Computed values

Within DD-RSH-CAM, substitutional C on the Al site in rhombohedral LaAlO$_3$ (remark: a charge may not be stable; this method missed its lab check on levels) is found to have a photoluminescence linewidth at 300 K for recombination of a valence-band hole with the defect in charge state 0 of 1.13 eV. Within hybrid DFT (HSE06), Sn on Hf's site in 1T-HfS2 (P-3m1) is found to have a photoluminescence linewidth at 300 K for recombination of a valence-band hole with the defect in charge state -1 of 0.33 eV. Within DD-RSH-CAM, Mo in an interstitial position in zinc-blende GaP (F-43m, no. 216) (remark: a lower state may be missing; this method missed its lab check on levels) is found to have a FWHM at 300 K of the luminescence from electron capture by a centre of charge +1 of 0.23 eV. Within DD-RSH-CAM, substitutional Li on the Al site in zinc-blende AlAs (F-43m, no. 216) is found to have a FWHM at 300 K of the luminescence from electron capture by a centre of charge -1 of 0.32 eV.